r2SCAN meta-GGA run on LiTlO2 (space group I41/amd) finished: electron effective mass in the ab plane = 0.36 m_0, electron mass parallel to the c-axis = 0.30 m_0
r²SCAN+rVV10 run on C3H6S4 (space group P21/c) finished: conduction-band effective mass along b = 0.26 m_0
r²SCAN+rVV10 run on Sb₂Se₄V (space group C2/m) finished: conduction-band effective mass along b = 0.20 m_0, me* at 11° from the (100) plane normal = 0.76 m_0, effective mass mn* for electrons 11° away from the c axis = 1.6 m_0
r2SCAN meta-GGA run on Ag₂HO₁₄P₄Rb₃ (space group P1̄) finished: electron effective mass along [100] = 1.0 m_0
r²SCAN+rVV10 run on AsKZn (space group P6̄m2) finished: electron effective mass in the ab plane = 0.072 m_0, electron mass parallel to the c-axis = 0.34 m_0
r²SCAN+rVV10 run on C₆H₆CdINO₃ (space group P1̄) finished: conduction-band effective mass at 5° to the b direction = 4.0 m_0, me* at 13° from the (100) plane normal = 5.8 m_0
r2SCAN meta-GGA run on Na(C2H5O2N)(NO3) (space group Cc) finished: conduction-band effective mass along b = 3.3 m_0, effective mass mn* for electrons 15° away from the c axis = 4.3 m_0, me* at 15° from the (100) plane normal = 17 m_0
r2SCAN meta-GGA run on Li₃O₄P (space group Pnma) finished: electron effective mass along [100] = 0.61 m_0, conduction-band effective mass along b = 0.62 m_0, electron mass parallel to the c-axis = 0.69 m_0